Computed values

r2SCAN+rVV10 run on PdSiS3 (C2/m), (001) surface finished: VBM depth below vacuum = 6.21 eV
r2SCAN+rVV10 run on Cd2Mg2Te3Se (C2) finished: calculated density = 4.75 g/cc, decomposition energy ΔEd (compound minus competing phases) = 42 meV atom⁻¹, crystal binding energy relative to isolated atoms = 2.91 eV per atom
r2SCAN run on GeP (Fm-3m) finished: formation energy from the elements = 0.16 eV per atom [observed: GeP (C2/m): formation enthalpy = -21 kJ/mol (298.15 K)]
r2SCAN, with independent particles run on NiWB (Pnma) finished: Im(ñ) of the film at 193 nm = 2.54, film refractive index at 193 nm = 2.09, thickness needed to block 193 nm light to OD 3 = 41 nm
r2SCAN+U run on LaNiO2(O2) (P-1) finished: Λ50 (r2SCAN+U phonon BTE, 300 K) = 19.7 nm, four-phonon contribution to the total scattering rate of heat-carrying phonons at room temperature (BTE, r2SCAN+U) = 6.9 %, fraction of bulk lattice thermal conductivity retained at a grain size of 50 nm (300 K, r2SCAN+U) = 63 %
phonons at Γ and the response to a field (r2SCAN) run on InS (Pnnm), temperature: 600, bands: hse06, carriers: holes, doping: 19 finished: total (electronic + ionic) dielectric constant passed to AMSET = 13.7, polar phonon effective energy ħω_eff = 32 meV
HSE06 run on Mg3Sb2 (P2/m) finished: calculated min. direct gap = 1.09 eV
r2SCAN run on Zn3Ag (P-4m2) finished: formation energy from the elements = -0.02 eV per atom [observed: Zn3Ag (P63/mmc): formation enthalpy = -21.8 kJ/mol (298 K)]
r2SCAN run on ScHfN2 (Pmmn) finished: formation energy from the elements = -2.12 eV per atom
HSE06 run on Ga3B17N18 (Amm2) finished: calculated min. direct gap = 3.42 eV, bandgap calculated with spin–orbit coupling (SOC) = 3.36 eV, calculated density = 1.59 g/cc, decomposition energy ΔEd (compound minus competing phases) = 154 meV atom⁻¹
r2SCAN with the gap of HSE06, with independent particles run on GeClF (Pnma) finished: Im(ñ) of the film at 193 nm = 1.12, film refractive index at 193 nm = 2.05
r2SCAN run on NiFe2(213) surface (I4/mmm) finished: vacuum work function = 4.26 eV